Calculated properties

| Compound | Space group | Case | Functional | Remark | Result |
|---|---|---|---|---|---|
| 2H-tungsten(IV) selenide | - | Cl_Se, M_tot = 0 μ_B at q = +1, M_tot = 1 μ_B at q = 0 | HSE | - | total mass-weighted distortion ΔQ (+1/0) 2.77 amu^½ Å; ΔR_max between charge states +1 and 0 0.26 Å |
| monoclinic HfO2 | P21/c | In on Hf's site next to Nb on Hf's site, net spin 1 μB at charge -1 and 2 μB at charge -2, in a metastable form at charge -1 | HISS | the pair isn't bound at some charges | total mass-weighted distortion ΔQ (-1/-2) 1.45 amu^½ Å; ΔR_max between charge states -1 and -2 0.11 Å |
| rutile TiO2 | P42/mnm | Tc on Ti's site, net spin 2 μB at charge +1 and 3 μB at charge 0 | HSE | depends on the cell's size | total mass-weighted distortion ΔQ (+1/0) 3.20 amu^½ Å; ΔR_max between charge states +1 and 0 0.16 Å |
| corundum (aluminum(III) oxide) | - | As_Al, M_tot = 1 μ_B at q = -1, M_tot = 0 μ_B at q = -2 | HSE | - | total mass-weighted distortion ΔQ (-1/-2) 2.87 amu^½ Å; ΔR_max between charge states -1 and -2 0.34 Å |
| hafnium zirconate | Pc, #7 | Ta_Hf, M_tot = 1 μ_B at q = -2, M_tot = 0 μ_B at q = -3 | r²SCAN | one charge is never the lowest (negative U) | total mass-weighted distortion ΔQ (-2/-3) 8.12 amu^½ Å; ΔR_max between charge states -2 and -3 0.49 Å |
| diamond (carbon) | - | W_C, M_tot = 0 μ_B at q = +2, M_tot = 1 μ_B at q = +1 | HSE | - | total mass-weighted distortion ΔQ (+2/+1) 7.16 amu^½ Å; ΔR_max between charge states +2 and +1 0.50 Å |
| m-zirconium(IV) oxide | - | Ag_Zr, N↑ − N↓ equivalent to 1 μB at q = +2 and 0 μB at q = +1, higher-lying local minimum at q = +1 | HISS | the same atoms are lower as another defect | total mass-weighted distortion ΔQ (+2/+1) 2.53 amu^½ Å; ΔR_max between charge states +2 and +1 0.14 Å |
| α-quartz SiO2 | P3221 | S on O's site next to Zr on Si's site, net spin 1 μB at charge +1 and 0 μB at charge 0 | DD-r2SCAN | it has rearranged away from the named sites | total mass-weighted distortion ΔQ (+1/0) 9.69 amu^½ Å; ΔR_max between charge states +1 and 0 0.83 Å |
| B4 zinc monoxide | - | V_Zn–In_Zn, M_tot = 2 μ_B at q = +1, M_tot = 1 μ_B at q = 0 | DD-r2SCAN | - | total mass-weighted distortion ΔQ (+1/0) 2.67 amu^½ Å; ΔR_max between charge states +1 and 0 0.17 Å |
| N_O defect near the interface between amorphous SiO₂ and the amorphous InGaZnO₄ beneath it | - | 0.8 Å from interface 1 in a-InGaZnO₄, coordinated by 1 Ga, 1 In and 1 Si | HSE | one site in one model; a metastable level; the glass itself may hold the carrier; includes a wider rearrangement of the stack; this method missed its lab check; includes rebonding | mass-weighted distortion ΔQ (+1/0) 12.2 amu^½ Å |
| interstitial O near the interface of amorphous Al2O3 on amorphous InGaZnO4 | - | 0.9 Å into the amorphous Al2O3 from interface 2, bonded to 2 O at charge +2, bonded to 3 Al at charge -2 | HSE | one site in one model; a metastable level; not converged with the cell's size; this method missed its lab check; includes rebonding | mass-weighted distortion ΔQ (0/-1) 14.0 amu^½ Å |
| 4H-carborundum | P6₃mc, #186 | Al_C, quasi-cubic C site, spin moment 0 μB in charge state +5 and 1 μB in charge state +4 | DD-r2SCAN | it has rearranged away from the named sites; an unsure charge correction | total mass-weighted distortion ΔQ (+5/+4) 1.07 amu^½ Å; ΔR_max between charge states +5 and +4 0.11 Å |